HSE06 gives Zr substituting for Ta in TaNb3P4 in P1 (1 in 4) a computed energy gap between occupied and unoccupied states of 0.000 eV.
PBEsol+D3(BJ) predicts that an isolated sheet of tetragonal CaHI in P4/nmm (3 monolayers) has an electron affinity χ of 2.96 eV.
r²SCAN predicts that tetragonal Rh3Ni intermetallic in I4/mmm has a density of states within about 0.4 eV of the Fermi energy of 1.205 states/eV per atom, a spin polarization near the Fermi level of -16.22 % and a max. atomic spin moment ms of 0.934 μB.
r²SCAN gives the (11-20) surface of hexagonal vanadium iridium carbide V2IrC in P6_3/mmc (7.1 Å thick film) a density of states within about 0.2 eV of the Fermi energy of 0.738 states/eV per atom.
r²SCAN gives the (110) surface of Ca2NbN3 in C2/c (10.8 Å film) a γ_surf of 1.33 J/m2.
PBEsol+DMFT gives O substituting for C (site 4 of 6) in Ti2Ta2AlC3 in P3m1 (16.7% O) a largest persistent d-electron local moment in the paramagnet of 0.080 μB and a max. d-shell μ_inst of 1.572 μB.
N12 gives Hf4Ni4BiSb3 in Fmm2 (remark: doubtful: the average over energy may be far from the value at the Fermi level itself, and can even change the other way) a density of states within about 0.4 eV of the Fermi energy of 0.613 states/eV per atom.
PBEsol gives the (100) surface of tetragonal PdAu2In intermetallic in I-4m2 (6.2 Å thick film) (remark: doubtful) a density of states within about 0.2 eV of the Fermi energy of 0.437 states/eV per atom.
r²SCAN gives an isolated sheet of orthorhombic BrCoSe in Pmmn (1L) (remark: doubtful) a spin polarization near the Fermi level of 34.25 %.
vdW-DF2 predicts that the (010) surface of CaAu3Sn3 in P21/m (7.0 Å film) (remark: doubtful: it includes the strain energy of another functional's geometry) has a γ_surf of 0.33 J/m2.
r²SCAN gives Co substituting for Ni (6-fold site) in La3Ni7Cu2 in C2/m (1 in 21) a ΔE_sub of 0.72 eV.
PET-OMAD-S (machine-learned potential) predicts that orthorhombic La4RuCu3 intermetallic in Pmm2 (remark: doubtful: it relaxed to a cell whose proportions differ from the given one's by over 8%) has a Voigt–Reuss–Hill shear modulus of 24.67 GPa, an aggregate Young's modulus Y (VRH) of 65.00 GPa, a VRH Poisson's ratio of 0.317, a polycrystalline longitudinal elastic wave velocity vl of 3.491 km s⁻¹, a transverse acoustic velocity vT in polycrystalline form of 1.806 km s⁻¹ and an elastic-constant Debye temperature TD of 210.9 K.